Computed values

A pair made of scandium substituting for silicon and a missing carbon atom (Sc_Si–V_C) in 4H-SiC (space group #186) (4H polytype, charge 0, spin 1/2, on the hexagonal site of C and the quasi-cubic site of Si, about Cs symmetry, nucleus: Si with 3 C at 1.85 to 1.90 Å, 3.23 Å from the atom with the most spin, mean of 2 alike) was studied in DFT-HSE06 (remark: the isotropic part lacks core polarization), where its smallest-magnitude principal value of the ²⁹Si hyperfine tensor equals -29.9 MHz, its ²⁹Si hyperfine parameter A2 (principal values ordered by magnitude) equals -32.1 MHz and its largest-magnitude principal value of the ²⁹Si hyperfine tensor equals -54.1 MHz.

Au on Si's site next to Ga on Si's site in diamond cubic Si (space group Fd-3m) (charge -1, spin 1/2, about Cs symmetry, nucleus: Si with 3 Si at 2.34 to 2.37 Å and 1 Ga at 2.39 Å, 4.49 Å from the atom with the most spin, mean of 2 alike) was studied in DFT-HSE06 (remark: the isotropic part lacks core polarization), where its smallest-magnitude principal value of the ²⁹Si hyperfine tensor equals -9.51 MHz, its ²⁹Si hyperfine parameter A2 (principal values ordered by magnitude) equals -9.63 MHz and its largest-magnitude principal value of the ²⁹Si hyperfine tensor equals -17.9 MHz.